Computed values

crystal  system  functional  remark  gallium 2p core-level binding energy minus its mean value in the film without defects [eV]
reduced-density amorphous InGaZnO₄ (ρ = 5.53 g cm⁻³)  Ga atom (with a share of the trapped electrons; neighbours O at 1.88, 1.91 and 1.93 Å; nearest metal In at 2.62 Å; 3.0 Å from the defect) at interstitial H (charge -1; as a hydroxyl; nearest metals Ga at 2.6 Å, Ga at 2.7 Å, Zn at 2.8 Å, In at 2.9 Å and In at 3.0 Å)  HSE06 ΔSCF on r²SCAN geometries  not checked against measurements; a learned potential made the glass; metals trap two of the electrons, and in HSE06 such forms are almost never as stable as charge +1; includes a lasting rearrangement of the glass; without the cell's charged background, about 0.2 eV higher per unit of positive charge  -0.34